Relaxed structures from a DFT study of Ge on Si's site near the interface of HfO2/SiO2 on Si(001)

They can include metastable forms and reference structures, such as a clean host or a free molecule. Learned potentials proposed many of the starting structures, and made any amorphous part.

A periodic cell (GeH4Hf33O130Si121, charge -1, net moment 1 μB), relaxed in r2SCAN:
289
Lattice="10.8885 0 0 0 10.8885 0 1.0762 -0.3654 37.9438" pbc="T T T"
O 2.842 2.74 0.16
O 8.298 8.129 0.198
Si 9.456 9.27 0.244
Si 4.029 3.857 0.282
Si 1.583 1.736 0.416
Si 1.992 7.044 0.359
Si 4.085 9.394 0.406
Si 7.189 6.976 0.478
Si 7.503 1.798 0.556
Si 9.169 3.583 0.595
Si 0.227 8.142 1.527
Si 2.81 0.055 1.608
Si 5.664 2.778 1.643
Si 8.475 0.021 1.702
Si 3.016 5.466 1.711
Si 5.616 8.197 1.726
Si 0.084 2.767 1.847
Si 8.29 5.388 1.785
Si 4.252 1.382 2.967
Si 9.763 6.799 2.986
Si 1.506 9.532 2.985
Si 7.014 9.579 3.029
Si 6.906 4.109 3.146
Si 1.541 4.165 3.059
Si 4.321 6.813 3.116
Si 9.761 1.301 3.186
Si 5.605 0.028 4.372
Si 2.902 2.742 4.364
Si 8.322 2.711 4.431
Si 0.188 5.492 4.429
Si 2.885 8.193 4.375
Si 8.377 8.17 4.355
Si 5.619 5.471 4.52
Si 0.231 10.837 4.481
Si 1.576 1.376 5.776
Si 6.947 1.37 5.772
Si 4.219 4.09 5.787
Si 9.702 4.097 5.765
Si 7.026 6.842 5.792
Si 1.536 6.852 5.771
Si 4.254 9.548 5.752
Si 9.702 9.504 5.783
Si 2.915 0.022 7.149
Si 8.326 0.002 7.101
Si 5.596 2.736 7.126
Si 11.066 2.729 7.12
Si 2.874 5.475 7.123
Si 5.625 8.193 7.126
Si 8.355 5.454 7.152
Si 11.057 8.163 7.152
Si 4.268 1.39 8.514
Si 9.676 1.365 8.468
Si 1.519 4.12 8.478
Si 6.956 4.087 8.487
Si 4.252 6.815 8.482
Si 9.702 6.814 8.527
Si 1.527 9.535 8.49
Si 6.986 9.555 8.49
Si 11.009 -0.019 9.826
Si 8.3 2.709 9.843
Si 2.898 2.787 9.832
Si 2.902 8.183 9.847
Si 5.647 0.034 9.851
Si 11.05 5.442 9.871
Si 5.603 5.45 9.851
Si 8.323 8.188 9.866
Si 1.498 1.389 11.079
Si 9.632 4.089 11.187
Si 1.527 6.824 11.206
Si 6.941 6.83 11.207
Si 4.301 9.553 11.178
Si 6.978 1.358 11.279
Si 4.262 4.111 11.259
Si 9.655 9.542 11.27
Si 2.909 0.089 12.395
Si 10.981 2.652 12.446
Si 5.623 2.732 12.638
Si 2.903 5.518 12.59
Si 8.293 5.477 12.558
Si 5.629 8.203 12.605
Si 11.05 8.167 12.58
Si 8.272 -0.038 12.705
Si 1.463 4.044 13.697
Si 1.604 9.608 13.737
Si 4.228 1.316 13.918
Si 9.671 6.815 13.949
Si 9.695 1.333 13.968
Si 6.953 4.143 13.988
Si 4.194 6.949 14
Si 6.944 9.473 14.161
Si 2.559 2.511 15.04
Si 10.88 5.176 15.08
Si 0.487 0.172 15.165
Si 8.62 2.998 15.214
Si 3.223 8.785 15.211
Si 5.038 10.408 15.233
Si 5.765 5.774 15.254
Si 8.166 7.828 15.495
O 1.51 1.375 15.568
O 9.774 4.086 15.677
O 6.976 6.746 15.78
H 0.804 5.8 16.145
O 2.956 3.319 16.378
O 7.968 2.311 16.54
H 5.31 -0.045 16.633
O 4.907 5.363 16.56
O 11.156 10.248 16.572
O 2.448 8.661 16.677
O 8.839 8.099 16.973
Si 1.249 9.367 17.548
Si 2.47 3.371 17.924
O 9.981 5.915 17.921
O 6.309 3.728 17.966
O 0.916 3.894 18.005
Si 7.663 2.841 18.051
Si 5.09 4.826 18.078
Si 9.75 7.496 18.201
O 11.19 8.236 18.199
O 2.647 1.893 18.535
O 9.068 3.541 18.519
O 3.628 4.293 18.582
Si 10.399 4.496 18.613
O 1.937 10.263 18.7
O 7.288 1.604 18.996
O 5.543 5.954 19.121
Si 2.076 0.768 19.536
O 9.033 7.691 19.661
O 0.593 1.306 19.919
O 6.713 10.101 19.97
Si 7.512 0.61 20.248
O 10.681 4.773 20.161
O 9.127 0.391 20.364
Ge 6.528 5.146 20.529
O 2.965 0.598 20.866
Si 10.396 1.077 21.068
Si 9.316 8.026 21.244
Hf 6.09 8.786 21.298
O 5.33 4.089 21.406
O 6.447 6.741 21.421
O 10.503 9.02 21.442
O 7.1 1.24 21.666
O 7.95 4.753 21.714
O 3.323 5.751 21.69
O 10.102 2.464 21.926
Hf 9.901 4.509 21.904
O 4.22 8.247 21.945
O 7.968 8.604 22.04
O 1.626 7.703 22.136
O 2.905 3.153 22.212
Si 3.982 4.357 22.197
O 9.566 6.679 22.177
O 11.006 0.29 22.352
Si 3.083 7.176 22.383
O 5.454 10.278 22.58
Hf 3.215 1.04 22.795
Hf 0.754 9.238 23.084
O 11.443 4.882 23.175
Hf 7.641 6.468 23.155
O 2.623 9.972 23.279
Hf 6.63 0.834 23.547
O 4.965 1.956 23.603
O 1.648 1.807 23.735
O 3.933 4.59 23.873
O 6.553 4.955 23.932
Hf 10.494 1.532 23.986
O 8.472 1.92 24.032
O 9.013 4.773 24.045
O 5.941 7.551 23.994
O 3.385 7.194 24.064
Hf 4.521 9.146 24.092
Hf 1.938 3.828 24.2
O 11.518 7.857 24.645
Hf 10.477 6.065 24.732
O 10.714 10.594 24.749
O 8.711 7.353 24.755
O 6.261 10.121 24.9
Hf 7.604 3.573 25.037
Hf 5.121 5.928 25.011
O 3.754 0.355 25.062
O 11.078 3.067 25.271
O 1.423 5.491 25.507
O 6.639 1.65 25.564
Hf 4.607 2.208 25.722
O 2.779 3.011 25.927
O 5.658 3.995 26.017
Hf 2.21 7.321 26.002
O 3.77 8.776 26.011
O 6.704 6.299 26.397
O 3.81 6.026 26.526
O 8.652 9.746 26.497
O 9.842 6.016 26.621
Hf 6.883 -0.248 26.749
Hf 8.335 7.558 26.733
Hf 10.569 10.405 26.788
O 1.497 0.775 26.872
O 8.053 3.755 26.944
O 1.332 9.121 26.871
Hf 3.075 10.48 26.877
O 9.958 1.444 27.031
Hf 0.985 2.715 27.159
O 4.731 0.904 27.367
O 6.52 8.842 27.574
Hf 6.542 4.902 27.915
O 10.021 7.959 28.019
O 1.989 6.912 28.083
O 7.308 1.117 28.21
O 10.432 3.909 28.217
O 2.275 3.798 28.33
Hf 8.922 2.485 28.384
O 4.929 3.68 28.528
Hf 3.419 5.481 28.495
O 8.071 6.152 28.568
Hf 9.997 5.863 28.736
O 5.255 6.396 28.883
O 2.825 9.714 28.858
O 10.665 10.342 28.883
Hf 0.878 8.512 28.968
Hf 5.629 1.861 29.213
O 0.96 1.871 29.37
O 7.333 3.441 29.423
Hf 5.794 8.336 29.387
O 5.434 10.496 29.695
O 3.754 1.505 29.919
O 11.097 6.946 30.125
Hf 2.396 2.98 30.2
O 9.315 1.871 30.294
O 2.915 5.13 30.391
O 7.409 8.212 30.371
Hf 3.618 10.361 30.52
Hf 10.934 0.491 30.588
O 9.565 4.65 30.759
O 4.433 8.474 30.907
O 0.978 9.363 30.888
O 5.887 2.48 31.262
Hf 7.961 3.234 31.393
O 1.974 0.854 31.625
O 1.09 3.683 31.672
Si 7.738 8.404 31.937
Si 10.609 4.498 31.968
O 3.541 3.391 32.071
O 7.096 4.918 32.08
Hf 11.191 7.867 32.119
O 9.198 7.843 32.208
O 9.916 0.075 32.289
O 2.417 7.218 32.271
O 7.489 9.949 32.326
Si 4.859 2.599 32.521
Hf 2.541 5.188 32.451
O 11.262 5.815 32.628
O 7.853 1.707 32.653
O 3.244 9.84 32.727
O 6.531 7.585 32.758
Si 8.444 0.24 32.926
O 4.277 1.131 32.933
O 4.747 5.944 32.946
Si 2.771 0.474 33.008
Hf 4.083 7.956 32.95
O 9.795 3.592 33.085
Si 6.396 5.934 33.084
O 5.457 3.324 33.861
O 11.216 8.715 33.927
O 1.937 0.775 34.327
O 2.454 5.194 34.425
O 7.201 5.828 34.505
O 8.288 0.06 34.556
Si 9.999 3.439 34.736
O 3.44 7.614 34.825
O 11.521 2.885 35.093
O 9.271 7.461 35.248
O 8.806 2.511 35.277
O 9.65 4.91 35.302
Si 10.771 8.134 35.349
Si 1.965 1.954 35.445
O 3.497 2.534 35.354
Si 5.123 2.795 35.376
Si 2.459 6.453 35.431
O 6.212 1.57 35.528
Si 8.495 6.057 35.466
Si 7.825 1.241 35.552
O 11.842 6.986 35.741
O 5.442 3.799 36.629
O 10.804 9.219 36.599
O 1.858 1.263 36.913
O 2.874 5.878 36.904
O 7.859 5.997 36.966
O 8.154 0.775 37.06
H 5.807 9.604 37.141
H 10.743 3.644 37.217
O 4.075 7.896 37.884

A periodic cell (GeH4Hf33O130Si121, charge -2), relaxed in r2SCAN:
289
Lattice="10.8885 0 0 0 10.8885 0 1.0762 -0.3654 37.9438" pbc="T T T"
O 2.833 2.746 0.182
O 8.285 8.138 0.21
Si 9.451 9.271 0.242
Si 4.025 3.858 0.288
Si 1.577 1.738 0.426
Si 1.983 7.042 0.359
Si 4.073 9.398 0.41
Si 7.181 6.979 0.478
Si 7.496 1.799 0.559
Si 9.16 3.585 0.601
Si 0.216 8.14 1.527
Si 2.8 0.057 1.617
Si 5.655 2.777 1.648
Si 8.468 0.023 1.704
Si 3.007 5.468 1.715
Si 5.604 8.199 1.726
Si 8.278 5.391 1.788
Si 0.072 2.768 1.853
Si 4.24 1.386 2.973
Si 9.749 6.803 2.989
Si 1.49 9.533 2.987
Si 7.001 9.583 3.029
Si 6.892 4.113 3.149
Si 1.527 4.17 3.061
Si 4.307 6.819 3.119
Si 9.746 1.305 3.191
Si 5.59 0.03 4.374
Si 2.886 2.746 4.367
Si 8.305 2.715 4.434
Si 0.172 5.495 4.431
Si 2.869 8.197 4.378
Si 8.36 8.173 4.356
Si 5.601 5.476 4.521
Si 0.214 10.839 4.483
Si 1.556 1.381 5.777
Si 6.928 1.375 5.774
Si 4.199 4.096 5.788
Si 9.683 4.102 5.767
Si 7.007 6.846 5.793
Si 1.517 6.857 5.773
Si 9.682 9.508 5.785
Si 4.235 9.553 5.754
Si 8.305 0.007 7.103
Si 5.573 2.742 7.127
Si 11.044 2.732 7.121
Si 2.851 5.48 7.124
Si 5.603 8.197 7.127
Si 2.893 0.026 7.15
Si 8.333 5.458 7.153
Si 11.035 8.167 7.153
Si 4.241 1.399 8.513
Si 9.652 1.371 8.47
Si 1.493 4.126 8.478
Si 6.932 4.093 8.488
Si 4.228 6.821 8.483
Si 9.677 6.82 8.526
Si 1.502 9.542 8.49
Si 6.961 9.562 8.489
Si 5.621 0.044 9.847
Si 10.983 -0.015 9.828
Si 8.274 2.714 9.844
Si 2.868 2.792 9.833
Si 2.875 8.189 9.846
Si 11.02 5.445 9.871
Si 5.576 5.455 9.852
Si 8.297 8.194 9.864
Si 1.464 1.398 11.082
Si 9.6 4.096 11.19
Si 1.495 6.829 11.201
Si 6.915 6.837 11.204
Si 4.272 9.565 11.17
Si 6.949 1.364 11.28
Si 4.232 4.116 11.257
Si 9.625 9.548 11.271
Si 2.879 0.097 12.392
Si 10.941 2.655 12.452
Si 5.592 2.74 12.636
Si 2.869 5.525 12.583
Si 8.256 5.483 12.561
Si 5.6 8.217 12.592
Si 11.016 8.168 12.579
Si 8.241 -0.034 12.708
Si 1.429 4.05 13.691
Si 1.569 9.616 13.727
Si 4.198 1.323 13.914
Si 9.648 1.343 13.982
Si 6.909 4.156 13.991
Si 9.636 6.819 13.953
Si 4.163 6.966 13.975
Si 6.912 9.474 14.161
Si 2.525 2.519 15.033
Si 10.843 5.175 15.08
Si 0.448 0.174 15.158
Si 8.556 3.004 15.234
Si 3.191 8.792 15.198
Si 5.007 10.414 15.228
Si 5.707 5.788 15.25
O 1.477 1.375 15.54
Si 8.129 7.825 15.506
O 9.73 4.087 15.653
O 6.935 6.745 15.77
H 0.776 5.797 16.138
O 2.906 3.327 16.365
O 7.873 2.339 16.542
O 4.783 5.411 16.509
H 5.278 -0.04 16.626
O 11.13 10.25 16.561
O 2.417 8.662 16.656
O 8.806 8.103 16.974
Si 1.226 9.37 17.541
Si 2.421 3.387 17.917
O 6.188 3.781 17.853
O 9.958 5.923 17.895
O 0.857 3.882 17.978
Si 7.553 2.922 18.057
Si 4.996 4.93 18.064
Si 9.726 7.495 18.204
O 11.166 8.239 18.18
O 9.024 3.543 18.442
O 2.624 1.904 18.514
O 3.544 4.341 18.562
Si 10.341 4.492 18.594
O 1.928 10.272 18.675
O 7.202 1.673 19.007
O 5.423 6.075 19.056
Si 2.078 0.773 19.524
O 9.034 7.695 19.666
O 0.599 1.3 19.925
O 6.725 10.117 19.936
O 10.619 4.76 20.139
Si 7.49 0.643 20.223
O 9.114 0.447 20.31
Ge 6.69 5.081 20.35
O 2.985 0.594 20.838
Si 10.386 1.079 21.06
Si 9.338 8.035 21.249
Hf 6.128 8.744 21.239
O 5.408 4.132 21.404
O 6.545 6.742 21.361
O 10.55 9.01 21.397
O 7.106 1.24 21.662
O 3.321 5.717 21.707
O 10.128 2.461 21.933
Hf 9.931 4.508 21.931
O 8.019 4.742 21.905
O 4.268 8.21 21.952
O 8.002 8.648 22.03
O 1.667 7.706 22.112
O 2.975 3.141 22.211
Si 4.063 4.349 22.181
O 9.604 6.698 22.199
O 10.973 0.268 22.342
Si 3.112 7.15 22.378
O 5.499 10.239 22.563
Hf 3.254 1.037 22.769
Hf 7.64 6.433 23.092
Hf 0.79 9.228 23.058
O 11.5 4.9 23.178
O 2.653 9.972 23.252
Hf 6.663 0.8 23.534
O 5.005 1.928 23.599
O 1.676 1.801 23.688
O 3.993 4.567 23.878
Hf 10.524 1.523 23.973
O 8.502 1.862 24.037
O 6.618 4.945 24.012
O 5.948 7.514 23.999
O 3.395 7.173 24.062
Hf 4.56 9.111 24.061
Hf 1.985 3.822 24.175
O 9.126 4.669 24.157
O 11.554 7.861 24.63
Hf 10.502 6.059 24.732
O 8.724 7.313 24.757
O 10.768 10.594 24.755
O 6.272 10.096 24.903
Hf 7.662 3.543 25.047
Hf 5.152 5.909 25.027
O 3.757 0.362 25.066
O 11.138 3.035 25.265
O 1.448 5.483 25.517
O 6.666 1.624 25.567
Hf 4.638 2.203 25.701
O 2.811 3.007 25.919
Hf 2.231 7.318 25.989
O 3.787 8.772 25.993
O 5.684 3.977 26.069
O 6.712 6.309 26.439
O 3.831 6.024 26.538
O 8.682 9.734 26.487
O 9.88 6.027 26.637
Hf 6.919 -0.248 26.735
Hf 8.359 7.541 26.717
Hf 10.597 10.402 26.779
O 1.524 0.773 26.899
O 1.354 9.117 26.874
Hf 3.108 10.479 26.859
O 9.98 1.44 27.032
O 8.077 3.743 26.969
Hf 1.018 2.715 27.14
O 4.75 0.914 27.372
O 6.532 8.859 27.586
Hf 6.561 4.89 27.928
O 10.039 7.963 28.037
O 2 6.907 28.086
O 7.33 1.105 28.22
O 10.462 3.901 28.224
O 2.302 3.794 28.329
Hf 8.95 2.477 28.386
Hf 3.439 5.485 28.495
O 4.943 3.692 28.585
O 8.101 6.128 28.589
Hf 10.026 5.861 28.73
O 5.267 6.404 28.903
O 2.857 9.698 28.855
O 10.691 10.344 28.889
Hf 0.9 8.508 28.962
Hf 5.644 1.85 29.21
O 0.979 1.872 29.396
O 7.351 3.419 29.437
Hf 5.808 8.342 29.384
O 5.444 10.498 29.716
O 3.768 1.499 29.933
O 11.116 6.946 30.139
Hf 2.42 2.983 30.194
O 9.331 1.859 30.309
O 2.91 5.14 30.397
O 7.425 8.216 30.373
Hf 3.621 10.355 30.52
Hf 10.954 0.489 30.589
O 9.584 4.63 30.779
O 4.451 8.475 30.924
O 1.014 9.359 30.892
O 5.911 2.456 31.279
Hf 7.981 3.219 31.391
O 1.994 0.842 31.643
O 1.116 3.673 31.689
Si 7.756 8.402 31.936
Si 10.633 4.486 31.98
O 3.57 3.397 32.068
O 7.114 4.905 32.087
Hf 11.21 7.86 32.105
O 9.215 7.841 32.214
O 9.939 0.063 32.302
O 2.432 7.217 32.285
O 7.506 9.945 32.34
Hf 2.558 5.185 32.446
Si 4.878 2.595 32.525
O 11.28 5.809 32.636
O 7.881 1.704 32.678
O 6.553 7.579 32.761
O 3.27 9.837 32.755
Si 8.468 0.233 32.934
Hf 4.102 7.955 32.947
Si 2.789 0.469 33.022
O 4.287 1.142 32.97
O 4.765 5.94 32.952
O 9.824 3.585 33.108
Si 6.413 5.928 33.08
O 5.467 3.327 33.871
O 11.231 8.707 33.929
O 1.948 0.771 34.341
O 2.468 5.186 34.431
O 7.214 5.822 34.509
O 8.307 0.053 34.569
Si 10.014 3.436 34.75
O 3.462 7.609 34.838
O 11.534 2.884 35.121
O 8.823 2.507 35.3
O 9.66 4.904 35.325
O 9.285 7.455 35.259
Si 10.786 8.127 35.346
O 3.508 2.529 35.378
Si 5.133 2.792 35.379
Si 2.475 6.449 35.427
O 6.224 1.57 35.538
Si 1.976 1.948 35.455
Si 8.505 6.052 35.468
Si 7.837 1.237 35.553
O 11.859 6.985 35.753
O 5.446 3.793 36.64
O 10.807 9.214 36.601
O 1.861 1.255 36.925
O 2.881 5.871 36.909
O 7.858 5.999 36.968
O 8.152 0.769 37.067
H 5.792 9.61 37.145
H 10.742 3.651 37.229
O 4.059 7.903 37.896

A periodic cell (GeH4Hf33O130Si121, charge -1, net moment 1 μB), relaxed in r2SCAN:
289
Lattice="10.8885 0 0 0 10.8885 0 1.0762 -0.3654 37.9438" pbc="T T T"
O 2.856 2.733 0.116
O 8.323 8.11 0.169
Si 4.037 3.855 0.293
Si 9.465 9.267 0.269
Si 1.6 1.734 0.424
Si 2.01 7.051 0.388
Si 4.106 9.386 0.426
Si 7.207 6.973 0.501
Si 7.515 1.798 0.583
Si 9.183 3.575 0.615
Si 0.245 8.149 1.547
Si 2.83 0.053 1.617
Si 8.489 0.018 1.72
Si 5.675 2.782 1.656
Si 3.034 5.463 1.726
Si 5.638 8.195 1.747
Si 8.31 5.387 1.799
Si 0.108 2.764 1.857
Si 4.271 1.382 2.982
Si 9.785 6.797 3.003
Si 1.53 9.535 3.003
Si 1.563 4.16 3.078
Si 4.345 6.807 3.136
Si 7.038 9.574 3.054
Si 9.788 1.295 3.201
Si 6.925 4.109 3.162
Si 5.63 0.031 4.383
Si 2.929 2.741 4.377
Si 8.347 2.71 4.431
Si 0.215 5.494 4.442
Si 2.912 8.194 4.382
Si 8.407 8.167 4.371
Si 5.646 5.471 4.535
Si 0.26 10.838 4.495
Si 1.609 1.375 5.791
Si 6.982 1.371 5.78
Si 4.252 4.084 5.803
Si 9.729 4.093 5.772
Si 7.059 6.84 5.807
Si 1.569 6.852 5.781
Si 4.282 9.547 5.762
Si 9.737 9.5 5.797
Si 8.361 0.003 7.1
Si 0.211 2.732 7.12
Si 5.635 2.732 7.131
Si 2.91 5.476 7.123
Si 5.659 8.195 7.127
Si 2.951 0.021 7.155
Si 8.392 5.452 7.156
Si 0.206 8.162 7.159
Si 4.31 1.385 8.521
Si 9.713 1.367 8.466
Si 1.559 4.121 8.478
Si 6.996 4.086 8.492
Si 4.289 6.816 8.483
Si 9.741 6.813 8.532
Si 1.568 9.534 8.498
Si 7.025 9.554 8.49
Si 11.051 -0.012 9.816
Si 8.346 2.711 9.835
Si 2.943 2.79 9.82
Si 5.642 5.452 9.843
Si 2.949 8.184 9.844
Si 5.691 0.026 9.852
Si 11.098 5.446 9.866
Si 8.364 8.191 9.857
Si 1.55 1.389 11.068
Si 9.687 4.087 11.177
Si 1.58 6.825 11.205
Si 6.984 6.829 11.198
Si 4.351 9.539 11.186
Si 7.026 1.359 11.27
Si 4.307 4.111 11.253
Si 9.698 9.549 11.256
Si 2.96 0.09 12.378
Si 11.046 2.659 12.427
Si 8.347 5.479 12.525
Si 5.668 2.731 12.62
Si 2.957 5.518 12.588
Si 5.675 8.187 12.61
Si 11.102 8.183 12.559
Si 8.325 -0.032 12.688
Si 1.519 4.046 13.702
Si 1.659 9.616 13.731
Si 4.273 1.319 13.906
Si 9.764 1.339 13.94
Si 9.722 6.824 13.912
Si 7.018 4.138 13.957
Si 4.244 6.929 14.027
Si 6.994 9.482 14.142
Si 2.617 2.515 15.041
Si 10.923 5.193 15.053
Si 0.549 0.192 15.15
Si 8.698 3.009 15.169
Si 5.86 5.758 15.243
Si 3.271 8.783 15.202
Si 5.083 10.406 15.215
Si 8.227 7.841 15.445
O 1.565 1.391 15.608
O 9.824 4.108 15.682
O 7.047 6.757 15.769
H 0.814 5.827 16.143
O 3.061 3.312 16.393
O 8.065 2.306 16.512
H 5.355 -0.049 16.618
O 5.13 5.297 16.632
O 11.192 10.261 16.564
O 2.484 8.658 16.682
O 8.898 8.093 16.945
Si 1.281 9.373 17.523
Si 2.587 3.385 17.931
Si 7.859 2.759 18.043
O 10.029 5.928 18.019
O 6.485 3.616 18.136
O 1.067 3.982 18.055
Si 5.278 4.698 18.102
Si 9.779 7.522 18.187
O 11.216 8.266 18.229
O 9.253 3.472 18.509
O 2.685 1.915 18.58
O 3.799 4.244 18.616
Si 10.517 4.506 18.642
O 1.963 10.27 18.695
O 7.509 1.485 18.953
O 5.811 5.777 19.208
Si 2.073 0.77 19.52
O 8.999 7.769 19.63
O 0.573 1.29 19.901
O 6.689 10.091 19.986
O 10.773 4.742 20.219
Si 7.554 0.564 20.261
O 9.142 0.265 20.496
Ge 6.381 5.162 20.743
O 2.934 0.594 20.879
O 7.92 4.442 21.03
Si 10.417 1.043 21.079
Si 9.2 8.008 21.224
Hf 6.023 8.82 21.309
O 5.237 4.015 21.427
O 7.073 1.237 21.644
O 6.425 6.715 21.553
O 10.394 8.941 21.595
O 3.316 5.763 21.672
Hf 9.768 4.481 21.826
O 10.077 2.426 21.937
O 4.177 8.242 21.922
O 9.309 6.585 22.068
O 7.88 8.614 22.072
O 2.796 3.152 22.202
Si 3.876 4.34 22.206
O 1.58 7.686 22.165
O 11.079 0.28 22.352
Si 3.046 7.182 22.387
O 5.407 10.287 22.582
Hf 3.138 1.03 22.794
Hf 0.711 9.224 23.133
O 11.317 4.841 23.171
O 2.598 9.954 23.301
Hf 7.599 6.655 23.359
Hf 6.581 0.865 23.529
O 4.892 1.956 23.586
O 1.601 1.8 23.785
O 6.481 5.011 23.802
O 3.844 4.587 23.863
Hf 10.446 1.535 23.977
O 8.418 1.988 24.013
O 8.874 4.883 23.969
O 3.368 7.196 24.063
O 5.899 7.62 24.083
Hf 4.462 9.194 24.133
Hf 1.849 3.822 24.2
O 11.488 7.823 24.674
O 10.639 10.591 24.744
Hf 10.446 6.034 24.762
O 8.762 7.47 24.808
O 6.238 10.156 24.892
Hf 7.517 3.615 25.014
Hf 5.051 5.915 24.988
O 3.728 0.335 25.074
O 11 3.079 25.276
O 6.585 1.678 25.545
O 1.393 5.478 25.502
Hf 4.549 2.198 25.726
O 2.726 3.012 25.927
O 5.601 4.013 25.926
Hf 2.178 7.316 26.026
O 3.728 8.776 26.038
O 6.725 6.263 26.323
O 3.783 6.023 26.521
O 8.611 9.772 26.54
O 9.797 5.994 26.632
Hf 6.826 -0.241 26.759
Hf 8.31 7.59 26.799
Hf 10.533 10.417 26.801
O 1.463 0.774 26.858
O 8.004 3.754 26.911
O 1.293 9.117 26.882
Hf 3.03 10.474 26.914
O 9.932 1.45 27.042
Hf 0.947 2.714 27.177
O 4.703 0.891 27.361
O 6.495 8.822 27.562
Hf 6.522 4.916 27.898
O 9.983 7.947 28.035
O 1.972 6.912 28.087
O 7.272 1.135 28.195
O 10.394 3.913 28.216
O 2.243 3.796 28.337
Hf 8.882 2.493 28.386
O 4.915 3.671 28.453
Hf 3.395 5.469 28.509
O 8.028 6.175 28.562
Hf 9.96 5.852 28.771
O 5.239 6.391 28.857
O 2.782 9.727 28.881
O 10.63 10.334 28.884
Hf 0.846 8.511 28.991
Hf 5.605 1.881 29.213
O 0.931 1.868 29.354
O 7.307 3.471 29.41
Hf 5.768 8.334 29.397
O 5.42 10.497 29.675
O 3.732 1.514 29.9
O 11.084 6.932 30.12
Hf 2.36 2.972 30.217
O 9.285 1.882 30.279
O 2.923 5.109 30.394
O 7.384 8.211 30.373
Hf 3.616 10.371 30.535
Hf 10.904 0.49 30.596
O 9.542 4.671 30.748
O 4.41 8.478 30.895
O 0.921 9.361 30.897
O 5.851 2.511 31.244
Hf 7.932 3.247 31.406
O 1.947 0.861 31.609
O 1.055 3.693 31.662
Si 7.715 8.402 31.945
Si 10.577 4.508 31.972
O 3.501 3.376 32.086
O 7.072 4.93 32.079
O 9.177 7.837 32.196
Hf 11.17 7.87 32.158
O 9.883 0.096 32.284
O 2.399 7.212 32.264
O 7.47 9.949 32.322
Si 4.834 2.598 32.524
Hf 2.519 5.185 32.478
O 7.807 1.703 32.624
O 11.239 5.817 32.634
O 3.205 9.836 32.704
O 6.505 7.588 32.759
Si 8.41 0.247 32.934
O 4.264 1.107 32.874
O 4.726 5.945 32.95
Si 2.745 0.476 33.002
Hf 4.056 7.953 32.972
O 9.754 3.595 33.069
Si 6.377 5.936 33.102
O 5.444 3.311 33.855
O 11.186 8.728 33.937
O 1.921 0.779 34.317
O 2.443 5.205 34.432
O 7.185 5.834 34.511
O 8.26 0.071 34.554
Si 9.977 3.44 34.739
O 3.412 7.62 34.819
O 11.505 2.883 35.062
O 9.251 7.468 35.234
O 3.483 2.538 35.316
O 8.776 2.514 35.251
O 9.635 4.918 35.279
Si 5.11 2.797 35.39
Si 10.745 8.144 35.374
O 6.193 1.565 35.523
Si 1.952 1.956 35.452
Si 8.481 6.062 35.486
Si 2.438 6.457 35.458
Si 7.807 1.243 35.576
O 11.815 6.981 35.717
O 5.438 3.808 36.622
O 10.805 9.225 36.608
O 1.861 1.267 36.91
O 2.861 5.894 36.917
O 7.858 5.996 36.978
O 8.159 0.786 37.068
H 10.732 3.623 37.219
H 5.83 9.592 37.156
O 4.102 7.886 37.876
